Calculated properties

| crystal | case | functional | remark | solute–vacancy binding energy for an adjacent Cu vacancy (positive = attraction) [eV] | energy barrier for hopping into an adjacent Cu vacancy [eV] |
|---|---|---|---|---|---|
| Au_Cu substitutional defect in amorphous Cu50Ta50 | site-averaged | DFT-r2SCAN | not checked against measurements; a learned potential made the glass; only 2 sites gave a value; sites were chosen for an easy hop of the host's atom | 0.13 | 0.62 |